Formula  Space group  Method  Result
Zn2SiO4  Cmmm  rigid-ion Morse (force field)  lowest zone-centre optic mode frequency (negative when imaginary) -253.7 cm⁻¹
monoclinic Mo4Si3Ge  No. 12  PET-MAD-S 1.6 (machine-learned potential)  lowest zone-centre optic mode frequency (negative when imaginary) 108.3 cm⁻¹
monoclinic La2Sr2O2S3  No. 12  r²SCAN  lowest zone-centre optic mode frequency (negative when imaginary) 76.67 cm⁻¹; orientationally averaged electronic relative permittivity εr,∞ 4.308; directionally averaged long-wavelength refractive index 2.076
hexagonal AlAuHf  No. 187  GAM  lowest zone-centre optic mode frequency (negative when imaginary) 82.08 cm⁻¹